formula, symmetry, system, experiment, functional, remark, result
ordered Sn0.5Ge0.5O, Cm, -, -, rev-vdW-DF2, -, a 4.949 angstrom; length of lattice vector b 4.591 angstrom; lattice constant c 11.66 angstrom; mass per unit volume 5.598 g/cm³; avg. NN distance rNN 2.055 angstrom; lattice angle β of the conventional cell 91.49 degrees
CsCl-type AlRh, -, -, -, DFT-PBE, -, average Fermi velocity 5.401 10⁵ m/s; G_VRH 90.58 GPa; Hill Young's modulus EH 234.9 GPa; c11 285.4 GPa; c12 145.9 GPa; c44 107.9 GPa
3R-WS2, -, -, WS2 (P63/mmc): Young's modulus 302.4 GPa (monolayer), DFT (LDA), -, G_VRH 51.95 GPa; Hill Young's modulus EH 124.9 GPa; c11 270.8 GPa; c12 63.68 GPa; c13 19.91 GPa
PtPd2Fe, Fmmm, ferromagnetic (100) planes stacked antiferromagnetically, -, DFT-r2SCAN, doubtful: it includes the strain energy of another functional's geometry, E − EFM (reference started ferromagnetic) 85.10 meV per Fe atom
BiK4PO5, Amm2, -, -, rev-vdW-DF2, -, enthalpy of formation -1.62 eV atom⁻¹
NbVO4, Cmmm, -, -, DFT-r2SCAN, -, D(E) averaged from about 0.2 eV below to about 0.2 eV above EF 0.405 states/eV per atom; spin polarization near the Fermi level 82.22 %; largest local magnetic moment (spin contribution) 1.635 μB
TiV2NbO8, Pm, -, -, rVV10+U, -, total magnetic moment per atom 0.24 μ_B/atom
IrRu3O8, C2/m, +0.75% (001) biaxial strain, -, BLYP, -, "D(E) averaged from about 0.4 eV below to about 0.4 eV above EF 0.593 states/eV per atom; strain-induced change in total energy 1.167 meV per atom; average in-plane normal stress (+ tensile, − compressive) 2.246 GPa"